crystal & system & method & remark & result \\
\hline
H at an interstitial site in amorphous InGaZnO4 formed by cooling at 3 K/ps & 168-atom sample no. 2, Fermi level at the conduction band minimum, against ½H2 & HSE06 & a learned potential made the glass; the activation energy is too high, to judge by measurements & sum of the lowest formation energy and the long-range migration barrier, charge +1 0.48 eV \\
O-vacancy defect in an a-In-Ga-O film composition of In:Ga = 1:5 (atomic) & mean over samples, Fermi level at the conduction band minimum, against ½O2 & r2SCAN & a learned potential made the glass; not checked against measurements & sum of the lowest formation energy and the long-range migration barrier, charge +2 4.12 eV \\
H_i in a-In-Ga-O (In:Ga = 2:1) & 180-atom sample no. 3, Fermi level at the conduction band minimum, against ½H2 & HSE06 (relaxed in HSE06) & a learned potential made the glass; the activation energy is too high, to judge by measurements & sum of the lowest formation energy and the long-range migration barrier, charge +1 0.13 eV \\
an O vacancy in amorphous In-Ga-Zn oxide (In:Ga:Zn = 1:3:6) & 154-atom sample no. 1, Fermi level at the conduction band minimum, against ½O2 & DD-PBE0 & a learned potential made the glass; not checked against measurements & sum of the lowest formation energy and the long-range migration barrier, charge +2 5.58 eV \\
amorphous In2O3 with an O vacancy & 180-atom sample no. 2, Fermi level at the conduction band minimum, against ½O2 & HSE06 (relaxed in HSE06) & a learned potential made the glass; not checked against measurements; corrected for the glass's own relaxation & sum of the lowest formation energy and the long-range migration barrier, charge +2 2.04 eV \\
interstitial H in amorphous In-Ga-Zn oxide (In:Ga:Zn = 5:1:3) & 168-atom sample no. 4, Fermi level at the conduction band minimum, against ½H2 & DD-PBE0 & a learned potential made the glass; the activation energy is too high, to judge by measurements & sum of the lowest formation energy and the long-range migration barrier, charge +1 0.42 eV \\
interstitial H in amorphous In-Ga-Zn oxide (In:Ga:Zn = 1:3:2) & 168-atom sample no. 5, Fermi level at the conduction band minimum, against ½H2 & HSE06 & a learned potential made the glass; the activation energy is too high, to judge by measurements & sum of the lowest formation energy and the long-range migration barrier, charge +1 0.66 eV \\
O-vacancy defect in an a-In-Ga-O film composition of In:Ga = 3:1 (atomic) & mean over samples, Fermi level at the conduction band minimum, against ½O2 & HSE06 & a learned potential made the glass; not checked against measurements & sum of the lowest formation energy and the long-range migration barrier, charge +2 2.71 eV \\
H_i in a-Ga-Zn-O (Ga:Zn = 2:1) & 168-atom sample no. 8, Fermi level at the conduction band minimum, against ½H2 & DD-PBE0 & a learned potential made the glass; the activation energy is too high, to judge by measurements & sum of the lowest formation energy and the long-range migration barrier, charge +1 1.77 eV \\
H at an interstitial site in amorphous In-Ga-Zn oxide (In:Ga:Zn = 2:2:1 at. ratio) & 168-atom sample no. 2, Fermi level at the conduction band minimum, against ½H2 & HSE06 (relaxed in HSE06) & a learned potential made the glass; the activation energy is too high, to judge by measurements & sum of the lowest formation energy and the long-range migration barrier, charge +1 0.30 eV \\
O-vacancy defect in an a-In-Zn-O film composition of In:Zn = 1:5 (atomic) & 150-atom sample no. 3, Fermi level at the conduction band minimum, against ½O2 & HSE06 & a learned potential made the glass; not checked against measurements; corrected for the glass's own relaxation; a lower path may be missing & sum of the lowest formation energy and the long-range migration barrier, charge +2 3.19 eV \\
interstitial H in amorphous In-Zn oxide (In:Zn = 5:1) & mean over samples, Fermi level at the conduction band minimum, against ½H2 & DD-PBE0 & a learned potential made the glass; the activation energy is too high, to judge by measurements & sum of the lowest formation energy and the long-range migration barrier, charge +1 -0.06 eV \\
interstitial H in amorphous Ga-Zn oxide (Ga:Zn = 1:5) & 150-atom sample no. 3, Fermi level at the conduction band minimum, against ½H2 & r2SCAN & a learned potential made the glass; the activation energy is too high, to judge by measurements & sum of the lowest formation energy and the long-range migration barrier, charge +1 0.10 eV \\
H_i in a-Ga-Zn-O (Ga:Zn = 1:2) & 156-atom sample no. 4, Fermi level at the conduction band minimum, against ½H2 & r2SCAN & a learned potential made the glass; the activation energy is too high, to judge by measurements & sum of the lowest formation energy and the long-range migration barrier, charge +1 0.40 eV \\
V_O defect in amorphous In-Ga-Zn oxide, In/Ga/Zn = 1/1/4 & 156-atom sample no. 5, Fermi level at the conduction band minimum, against ½O2 & DD-PBE0 & a learned potential made the glass; not checked against measurements; the highest saddle's energy is only estimated; corrected for the glass's own relaxation & sum of the lowest formation energy and the long-range migration barrier, charge +2 4.48 eV \\
H_i in a-Ga-Zn-O (Ga:Zn = 5:1) & 174-atom sample no. 6, Fermi level at the conduction band minimum, against ½H2 & HSE06 & a learned potential made the glass; the activation energy is too high, to judge by measurements & sum of the lowest formation energy and the long-range migration barrier, charge +1 1.11 eV \\
H at an interstitial site in amorphous In-Ga-Zn oxide (In:Ga:Zn = 10:1:1 at. ratio) & 177-atom sample no. 2, Fermi level at the conduction band minimum, against ½H2 & HSE06 (relaxed in HSE06) & a learned potential made the glass; the activation energy is too high, to judge by measurements & sum of the lowest formation energy and the long-range migration barrier, charge +1 -0.03 eV \\
interstitial H in amorphous In-Zn oxide (In:Zn = 1:1) & 162-atom sample no. 1, Fermi level at the conduction band minimum, against ½H2 & HISS & a learned potential made the glass; the activation energy is too high, to judge by measurements & sum of the lowest formation energy and the long-range migration barrier, charge +1 0.36 eV \\
V_O defect in amorphous In-Ga-Zn oxide, In/Ga/Zn = 1/1/2 & 162-atom sample no. 8, Fermi level at the conduction band minimum, against ½O2 & HISS & a learned potential made the glass; not checked against measurements; corrected for the glass's own relaxation & sum of the lowest formation energy and the long-range migration barrier, charge +2 4.84 eV \\
H at an interstitial site in amorphous In-Ga-Zn oxide (In:Ga:Zn = 2:1:1 at. ratio) & 171-atom sample no. 1, Fermi level at the conduction band minimum, against ½H2 & HSE06 (relaxed in HSE06) & a learned potential made the glass; the activation energy is too high, to judge by measurements & sum of the lowest formation energy and the long-range migration barrier, charge +1 0.16 eV \\
H at an interstitial site in amorphous In-Ga-Zn oxide (In:Ga:Zn = 1:4:1 at. ratio) & mean over samples, Fermi level at the conduction band minimum, against ½H2 & HISS & a learned potential made the glass; the activation energy is too high, to judge by measurements & sum of the lowest formation energy and the long-range migration barrier, charge +1 1.17 eV \\
H_i in a-Ga-Zn-O (Ga:Zn = 1:1) & 162-atom sample no. 4, Fermi level at the conduction band minimum, against ½H2 & HISS & a learned potential made the glass; the activation energy is too high, to judge by measurements; the highest saddle's energy is only estimated & sum of the lowest formation energy and the long-range migration barrier, charge +1 1.34 eV \\
interstitial H in amorphous In-Ga-Zn oxide (In:Ga:Zn = 4:2:3) & 168-atom sample no. 1, Fermi level at the conduction band minimum, against ½H2 & DD-PBE0 & a learned potential made the glass; the activation energy is too high, to judge by measurements; the highest saddle's energy is only estimated & sum of the lowest formation energy and the long-range migration barrier, charge +1 0.70 eV \\
an O vacancy in amorphous In-Ga-Zn oxide (In:Ga:Zn = 5:1:6) & 162-atom sample no. 2, Fermi level at the conduction band minimum, against ½O2 & DD-PBE0 & a learned potential made the glass; not checked against measurements; corrected for the glass's own relaxation & sum of the lowest formation energy and the long-range migration barrier, charge +2 3.71 eV \\
amorphous Ga2O3 with an O vacancy & 180-atom sample no. 2, Fermi level at the conduction band minimum, against ½O2 & DD-PBE0 & a learned potential made the glass; not checked against measurements & sum of the lowest formation energy and the long-range migration barrier, charge +2 6.38 eV \\
V_O defect in amorphous In-Ga-Zn oxide, In/Ga/Zn = 2/1/3 & 162-atom sample no. 1, Fermi level at the conduction band minimum, against ½O2 & HSE06 & a learned potential made the glass; not checked against measurements; corrected for the glass's own relaxation & sum of the lowest formation energy and the long-range migration barrier, charge +2 2.70 eV \\
H_i in a-In-Zn-O (In:Zn = 1:3) & 153-atom sample no. 6, Fermi level at the conduction band minimum, against ½H2 & r2SCAN & a learned potential made the glass; the activation energy is too high, to judge by measurements & sum of the lowest formation energy and the long-range migration barrier, charge +1 -0.18 eV \\
V_O defect in amorphous In-Ga-Zn oxide, In/Ga/Zn = 3/1/2 & 168-atom sample no. 3, Fermi level at the conduction band minimum, against ½O2 & HSE06 (relaxed in HSE06) & a learned potential made the glass; not checked against measurements; corrected for the glass's own relaxation & sum of the lowest formation energy and the long-range migration barrier, charge +2 3.33 eV \\
O-vacancy defect in an a-In-Zn-O film composition of In:Zn = 2:1 (atomic) & 168-atom sample no. 8, Fermi level at the conduction band minimum, against ½O2 & HSE06 & a learned potential made the glass; not checked against measurements; the highest saddle's energy is only estimated; corrected for the glass's own relaxation & sum of the lowest formation energy and the long-range migration barrier, charge +2 2.56 eV \\
an O vacancy in amorphous In-Ga-Zn oxide (In:Ga:Zn = 4:1:1) & 174-atom sample no. 6, Fermi level at the conduction band minimum, against ½O2 & HSE06 & a learned potential made the glass; not checked against measurements & sum of the lowest formation energy and the long-range migration barrier, charge +2 2.52 eV \\
V_O defect in amorphous In-Ga-Zn oxide, In/Ga/Zn = 1/2/1 & 171-atom sample no. 3, Fermi level at the conduction band minimum, against ½O2 & HISS & a learned potential made the glass; not checked against measurements; the highest saddle's energy is only estimated; corrected for the glass's own relaxation & sum of the lowest formation energy and the long-range migration barrier, charge +2 5.29 eV \\
O-vacancy defect in an a-In-Ga-O film composition of In:Ga = 1:2 (atomic) & 180-atom sample no. 4, Fermi level at the conduction band minimum, against ½O2 & HISS & a learned potential made the glass; not checked against measurements; corrected for the glass's own relaxation & sum of the lowest formation energy and the long-range migration barrier, charge +2 4.98 eV \\